Simulation summary

BaFe2S3 (Cmcm), (110) surface, 13.6 Å film
functional: MACE-MPA-0 (machine-learned potential)
surface energy γ: 0.31 J m-2

MnPV (P4/nmm), (100)-oriented surface, 3.5 Å thin film
functional: revPBE
remark: doubtful: it includes the strain energy of another functional's geometry
surface energy γ: 2.05 J m-2

HfMoN2 (P-6m2), (11-20)-oriented surface, 4.5 Å thin film
functional: DFT-PBEsol
surface energy γ: 1.84 J m-2

ordered YSc0.5Al0.5N2 (R3m), (11-20)-oriented surface, 4.9 Å thin film
functional: DFT-PBE
surface energy γ: 2.27 J m-2

ordered Sn0.5Ge0.5O2 (I-4m2), (100)-oriented surface, 5.8 Å thin film
functional: AM05
remark: doubtful: it includes the strain energy of another functional's geometry
surface energy γ: 0.78 J m-2

CPV2 MAX phase (P6_3/mmc), (11-20)-oriented surface, 7.6 Å thin film
functional: DFT-PBEsol
surface energy γ: 2.91 J m-2

Si4VW (Cmmm), (010)-oriented surface, 15.6 Å thin film
functional: optB88-vdW
remark: doubtful: it includes the strain energy of another functional's geometry
surface energy γ: 2.26 J m-2

hafnium oxide (Pca2_1), (100)-oriented surface, 7.8 Å thin film
functional: PET-OMAD-S+D3(BJ) (machine-learned potential)
surface energy γ: 1.91 J m-2